{"compound": "CH3 adsorbed on the Rh(111) surface with 1.3 preadsorbed acetylacetonate ligands per nm²", "system": "1.57 nm² cell, acac: acetylacetonate", "method": "rev-vdW-DF2", "shortest bond from adsorbate C to surface Rh [Å]": 2.26, "C-H bond length within the adsorbate [Å]": 1.12}
{"compound": "an isolated pair of neutral Mg and Cd atoms", "system": "lowest electronic state found, relative to the separate atoms", "method": "scalar-relativistic LDA", "remark": "not checked against measurements", "interaction energy (1.1 Å apart) [eV]": 64.86, "interaction energy (1.2 Å apart) [eV]": 42.39, "interaction energy (1.3 Å apart) [eV]": 28.44, "interaction energy (1.4 Å apart) [eV]": 19.59, "interaction energy (1.5 Å apart) [eV]": 13.76, "interaction energy (1.6 Å apart) [eV]": 9.760}